DFT results

| Formula | Space group | Functional | Worst-axis resistivity scaling figure of merit ρ$_{0}$ × λ [×10⁻¹⁶ Ω m²] |
|---|---|---|---|
| Al$_{8}$MoZr$_{3}$ | R3m, No. 160 | r2SCAN meta-GGA | 26.5 |
| Ca$_{2}$ScTe$_{4}$Y | P2/m, No. 10 | r2SCAN+rVV10 | 33.4 |